Computed values

| formula | symmetry | case | method | average nearest-neighbour interatomic distance [Å] | geometric slab thickness excluding atomic radii [Å] | min. internuclear distance [Å] |
|---|---|---|---|---|---|---|
| Pt2PdIn4 | R-3m | (10-11) surface, 3.6 Å film | r2SCAN meta-GGA | 2.667 | 1.883 | 2.652 |
| Hf5Rh4Zn(101) slab | P4/mmm, #123 | 12.9 Å slab | r2SCAN meta-GGA | 2.728 | 11.78 | 2.606 |
| LaPt3Al2 | Cmcm | (110) surface, 6.3 Å film | r2SCAN meta-GGA | 2.532 | 5.865 | 2.438 |
| Hf4GeC2Bi(11-20) slab | P-6m2, #187 | 8.3 Å slab | r2SCAN meta-GGA | 2.368 | 7.971 | 2.127 |
| Cs2BaCd2Se4(010) slab | C2/m, #12 | 8.9 Å slab | HSE06 hybrid DFT | 2.840 | 6.946 | 2.458 |
| LaCu2P2(100) slab | I4/mmm, #139 | 11.6 Å slab | r2SCAN meta-GGA | 2.423 | 9.897 | 2.212 |
| ordered Cs0.5Rb0.5SbS2(100) slab | C2, #5 | 11.8 Å slab | HSE06 hybrid DFT | 2.635 | 10.89 | 2.395 |
| Tl5F3Br2 | C2/m | (010) surface, 4.3 Å film | DFT (PBEsol) | 2.547 | 4.077 | 2.373 |
| hcp Sn(0001) slab | P63/mmc, #194 | 5.3 Å slab | r2SCAN meta-GGA | 3.200 | 2.526 | 3.200 |
| Hf4NbC5(100) slab | I4/m, #87 | 10.8 Å slab | r2SCAN meta-GGA | 2.203 | 10.19 | 2.069 |
| Ti2In2N(10-11) slab | R-3m, #166 | 10.8 Å slab | r2SCAN meta-GGA | 2.398 | 10.28 | 1.999 |
| TaVN(11-20) slab | P3m1, #156 | 6.0 Å slab | r2SCAN meta-GGA | 1.978 | 4.455 | 1.898 |
| CoFe(110) slab | Pm-3m, #221 | 4.0 Å slab | DFT (PBEsol) | 2.332 | 1.977 | 2.332 |
| MoRuAl(110) slab | I4mm, #107 | 4.2 Å slab | r2SCAN meta-GGA | 2.476 | 2.395 | 2.456 |
| Zr4Ag(101) slab | I4/m, #87 | 10.7 Å slab | DFT (PBEsol) | 2.897 | 9.431 | 2.804 |
| CaLaPt4In2(11-20) slab | P-6m2, #187 | 9.2 Å slab | r2SCAN meta-GGA | 2.783 | 7.037 | 2.711 |